{"compound": "Ge(110), with one H on each top Ge atom", "system": "etch step (*Ge)(*GeH)GeCl2 → the surface without it + GeCl2(g) (GeCl2 leaving; once the site has reacted with 1 HCl), 1.36 nm² cell", "method": "r2SCAN+rVV10", "ZPVE correction to the barrier height [eV]": -0.05, "ΔE_ZPE to the separated products [eV]": -0.05}
{"compound": "In-on-Hf substitutional defect near the amorphous HfO2/amorphous InGa3Zn2O8 heterointerface", "system": "a-HfO2 side, 2.2 Å from interface 2, site with 6 O nearest neighbors", "method": "HISS", "remark": "one site in one model; involves a charge at which the stack's own anions bond to each other; the same calculation in HSE06 missed its lab check", "effective correlation energy U (negative for negative-U behavior), charge state 0 [eV]": -0.52}
{"compound": "8-formula-unit perovskite CaTiO3 supercell with 4 K for Ca and 4 Ta for Ti", "system": "one quasirandom arrangement, vanishing stress tensor, sp. gr. P1", "method": "DD-PBE0 on r2SCAN+rVV10 geometries", "remark": "not checked against measurements", "calculated band gap Eg [eV]": 3.8}
{"compound": "interstitial O near the interface of amorphous Al2O3 on amorphous InGaZnO4", "system": "1.5 Å into the amorphous InGaZnO4 from interface 2, bonded to 1 In + 2 O at charge +2, bonded to 1 Al + 1 Ga + 1 In + 1 Zn at charge -2", "method": "r2SCAN", "remark": "one site in one model; includes a wider rearrangement of the stack; not converged with the cell's size; its depth differs with its charge; the same calculation in HSE06 missed its lab check", "effective correlation energy U (negative for negative-U behavior), charge state -1 [eV]": -0.29}
{"compound": "Na-substituted ZnTe (F-43m, 3.12% Na occupancy on the Zn site, 5.6×10²⁰ cm⁻³)", "system": "neutral dopants in a periodic supercell, lattice constants fixed at the undoped r2SCAN+rVV10 values, without SOC", "method": "r2SCAN", "remark": "not checked against measurements", "change in VBM energy due to doping, with the host atom cores as reference [eV]": 0.068, "retained spectral weight at the valence band maximum (VBM) [%]": 95, "Na-projected weight of the valence-band edge [%]": 0.1, "change in CBM energy due to doping, with the host atom cores as reference [eV]": 0.060, "fraction of spectral weight preserved at the conduction band edge [%]": 92, "Na character of the CBM [%]": 0.0}
{"compound": "MgO", "space_group": "Fm-3m", "system": "Au on Mg's site, net spin 1 μB at charge +2 and 2 μB at charge +1", "method": "DD-r2SCAN", "remark": "the spin is unsure; a lower electronic state was found; such values missed their lab check", "Franck–Condon energy EFC in final charge state +2, from the ground-state geometry of initial charge state +1 [eV]": 1.56, "Huang–Rhys factor on the q = +2 potential energy surface, starting from the q = +1 structure": 22, "energy of the effective phonon mode at charge +2, 1D configuration coordinate for the +2/+1 transition [meV]": 67, "Franck–Condon energy EFC in final charge state +1, from the ground-state geometry of initial charge state +2 [eV]": 1.73, "Huang–Rhys factor on the q = +1 potential energy surface, starting from the q = +2 structure": 25, "energy of the effective phonon mode at charge +1, 1D configuration coordinate for the +2/+1 transition [meV]": 63}
{"compound": "Mn diffusion along the Σ5 (310)[001] symmetric tilt grain boundary in fcc Ir", "method": "PBEsol", "remark": "the same calculation in r2SCAN missed its lab check", "migration energy of the Mn interstitial or interstitialcy along [1-30] [eV]": 1.54}
{"compound": "elementary step Si2H6* → SiH3SiH2* + H* on NiSi2(111) (Si termination) with PF3 pre-adsorbed at 1.7 per nm²", "system": "A = 1.15 nm²", "method": "harmonic transition-state theory on rev-vdW-DF2", "remark": "this method missed its lab check on clean surfaces' barriers; an adsorbed state may be short-lived", "log10 of the reverse rate coefficient in s⁻¹ per surface site at 300 °C, for unit coverages of the reacting species": 1.1}
{"compound": "(0001) face of hexagonal-phase La2O3 after hydroxylation, with OH at an areal density of 10.0 nm⁻²", "system": "F atom (bonded to La of the surface; accepting 2 H bonds from O) of reacted ClF3 (split into ClF2 (on La) and F (on La)), adsorbed at an areal density of 0.83/nm²", "method": "r2SCAN ΔSCF on r2SCAN+rVV10 geometries", "remark": "its lab check passed, but had no case like this; one of several forms of this termination; the surface is metastable, as it has a lower form; other products may be lower; a little less sure, as it converged slowly", "binding energy Eb of the fluorine 1s level with respect to the vacuum level of the surface without adsorbates (calibrated to one measured line) [eV]": 687.32}
{"compound": "AlH2Cl on the mixed aluminum/ruthenium-terminated RuAl (110) surface", "method": "optB88-vdW//rev-vdW-DF2", "remark": "the same calculation in rev-vdW-DF2 missed its lab check on binding energies", "Gibbs adsorption energy within the harmonic approximation at 200 °C and 10 Pa [eV]": -2.44, "Gibbs adsorption energy within the harmonic approximation at 300 °C and 10 Pa [eV]": -2.20, "Gibbs adsorption energy within the harmonic approximation at 400 °C and 10 Pa [eV]": -1.96}
{"compound": "short-circuited TiN(111)/Pca2_1-HfO2(001)/TiN(111) heterostructure with each electrode terminated by its Ti plane", "system": "8 cation planes thick, rock-salt TiN strained to fit the film, abrupt single-domain model, polarization counted from cubic fluorite, with 1/2 O added for each outermost cation at its top interface, polarized away from the top interface", "method": "LDA on r2SCAN+rVV10 geometries", "remark": "the same calculation in HSE06 missed its lab check", "electron barrier height for polarization directed away from the interface [eV]": 0.79, "EC − EF at the interface that the polarisation points towards [eV]": 1.10, "EF − EV at the interface that the polarisation points away from [eV]": 3.53, "Schottky barrier for holes ΦBp (P toward the contact) [eV]": 3.21}
{"compound": "F-covered Ag(100) at a coverage of 9.0 F atoms/nm², starting from the clean surface", "system": "reaction F(g) → F(surface), cell area 1.33 nm²", "method": "rev-vdW-DF2//r2SCAN+rVV10", "remark": "r2SCAN+rVV10 missed its lab check", "mean energy of reaction for building up this coverage from zero [eV]": -3.62}
{"compound": "α-quartz SiO2(0001) originally carrying 9.7 geminal silanols per square nanometre, with Cl in place of OH at 9.7 per square nanometre", "system": "recoil ejection of SiCl3 from the surface, SiCl3 launched as a whole along the outward normal, its Si having 1 bond to surface O and lying 1.94 Å below the outermost atom, 1.44 nm² surface cell, T = 0 K", "method": "r2SCAN", "Si–O distance (bond to the surface, before recoil) [Å]": 1.60, "pre-kick mean Si-Cl bond length in the group [Å]": 2.01, "initial net Bader charge of the group [e]": 0.80, "Bader effective charge of the struck silicon atom before momentum transfer [e]": 2.99, "mean Bader charge on the bonded O neighbors before the kick [e]": -1.62}
{"compound": "amorphous In-Zn oxide (In:Zn = 1:3)", "system": "O atom (bonded to 2 In and 2 Zn; to 3 In and 1 Zn without the defect; 2.17 Å from the defect) at an O vacancy with one H 3.4 Å away (charge -1; as H on metal; the missing O was bonded to 3 In and 1 Zn; the metals nearest to the vacant site are In at 1.7 Å, Zn at 2.0 Å, Zn at 2.2 Å, Zn at 2.7 Å and Zn at 3.0 Å)", "method": "r2SCAN", "remark": "such values missed their lab check; a learned potential made the glass; it may ionize in a larger cell; metals trap two of the electrons, and in HSE06 such forms are almost never as stable as charge +1", "¹⁷O quadrupolar coupling constant C_Q [MHz]": 3.85, "asymmetry parameter of the nuclear quadrupole interaction": 0.18}
{"compound": "HfO2/SiO2 gate stack on Si(110)", "system": "O vacancy (charge +1; spin moment 1 μB; 1.5 Å into the amorphous HfO2 from the SiO2/HfO2 interface nearest the channel's upper face; nearest its centre are Hf at 2.0 Å, Hf at 2.1 Å and Hf at 2.1 Å) in a stack", "method": "PBEsol on HSE06 geometries", "remark": "atoms' shifts narrowly missed their lab check; one small model of the interface", "defect-induced ΔEB(O 1s) (initial state, averaged over 2 atoms 2.6 Å from the defect center) [eV]": 0.47, "initial-state O 1s BE with the defect minus that without it, for one atom 2.7 Å from the defect center [eV]": 0.33, "defect-induced O 1s XPS binding energy shift in the initial-state approximation for the one atom of the lower-valued of 2 types located 2.9 Å from the center of the defect [eV]": 0.22, "defect-induced initial-state O 1s binding-energy shift for one atom 2.9 Å from the defect center (higher-valued of 2 site types at that distance) [eV]": 0.43, "initial-state O 1s BE with the defect minus that without it, for one atom 3.1 Å from the defect center [eV]": 0.14, "initial-state Si 2p BE with the defect minus that without it, for one atom 3.5 Å from the defect center [eV]": 0.29}
{"compound": "sapphire (Al2O3)", "system": "Ga_Al, zero net charge", "method": "PBEsol (partly with r2SCAN force constants) + T-matrix", "remark": "not checked against measurements", "lowest phonon scattering resonance frequency (sharp or broad) from phase-shift analysis [THz]": 5.7}